[hybrid DFT (HSE06)] rutile germanium oxide (P4_2/mnm), Cl interstitial migration, path: the lowest for long-range travel along one line, charge +1 (remark: not checked against measurements): diffusion barrier = 0.86 eV